Calculated properties

Task: estimate the PBEsol on HSE06 geometries result for the complex formed by boron replacing aluminum and calcium replacing aluminum in 2H-AlN (charge 0, spin 1/2, about Cs symmetry, nucleus: Al with 4 N at 1.88 to 1.90 Å, 4.59 Å from the atom with the most spin, mean of 2 alike).
Answer: ²⁷Al C$_{Q}$ 0.99 MHz and integrated spin magnetization in the atom's Voronoi volume 0.005 electrons

Task: estimate the DFT-HSE06 result for the complex formed by calcium replacing aluminum and fluorine replacing oxygen in alpha-Al$_{2}$O$_{3}$ [R$\bar{3}$c, no. 167] (charge +1, spin 1/2, about C1 symmetry, nucleus: Al with 6 O at 1.83 to 1.98 Å, 3.28 Å from the atom with the most spin).
Answer: ²⁷Al C$_{Q}$ 3.42 MHz, EFG asymmetry (V$_{xx}$ − V$_{yy}$)/V$_{zz}$ 0.52, integrated spin magnetization in the atom's Voronoi volume -0.002 electrons, PAW-sphere s spin population of the atom -0.001 electrons and PAW-sphere p spin population of the atom -0.002 electrons

Q: What does PBEsol on HSE06 geometries give for the complex formed by aluminum replacing silicon and boron replacing carbon in beta-CSi (3C polytype, charge -1, spin 1/2, about C3v symmetry, nucleus: Al with 3 C at 1.96 Å and 1 B at 2.13 Å, part of the defect, 2.13 Å from the atom with the most spin)?
A: The ²⁷Al C$_{Q}$ is 9.48 MHz and the integrated spin magnetization in the atom's Voronoi volume is 0.130 electrons.